DFT results

tetragonal MnGaAlSe₄ [I-4, no. 82] / r2SCAN+rVV10 / distance to the convex hull: 1 meV per atom / cohesive energy of the solid: 3.89 eV/atom / ρ_calc: 4.49 g/cm³
rhombohedral RbTbSe₂ [R-3m, no. 166] / HSE (remark: 4f levels left out) / calculated minimum direct band gap: 3.50 eV
tetragonal BaAgPoF [P4/nmm, no. 129] / r2SCAN+rVV10 / formation energy from the elements: -2.08 eV/atom
monoclinic Li₂MgPuS₄ [P2/m, no. 10] / r²SCAN / magnitude of the spin contribution to the plutonium magnetic moment in the presence of SOC: 3.77 Bohr magnetons
orthorhombic Ca₃Br₅Cl [Cmmm, no. 65] / r2SCAN+rVV10 / first-neighbor distance r(Ca–Cl): 2.75 Å / first-neighbor distance r(Ca–Br): 2.86 Å
triclinic Ba₉Nb₂(N₃)N₉ [P-1, no. 2] / r2SCAN shifted to the HSE06 gap / calculated onset energy in excess of the band gap Eg: 0.10 eV / photon energy at which the direct absorption coefficient reaches 10 μm⁻¹: 2.50 eV / direct absorption coefficient at 589 nm: 0.00 per μm / theoretical maximum power conversion efficiency of a 0.5 μm thick solar cell from direct absorption: 16.3 %
yellow mercuric iodide [Cmc2₁, no. 36] / HSE / calculated minimum direct band gap: 2.96 eV / calculated fundamental gap including spin–orbit effects: 2.48 eV / calculated min. direct gap (incl. SOC): 2.67 eV [experiment: band gap = 2.39 eV (β); HgI2 (tetragonal, P42/nmc): band gap = 2.13 eV (298 K)]
Li2CaHfCl8 [P-1] / r2SCAN+rVV10 / Li-site Vzz: 0.082 ×10²¹ V/m² / electric field gradient asymmetry η at the lithium nucleus: 0.24 / abs(CQ) for Li: 0.079 MHz / highest Li NQR frequency: 0.040 MHz / Ca-site Vzz: -2.94 ×10²¹ V/m² / electric field gradient asymmetry η at the calcium nucleus: 0.89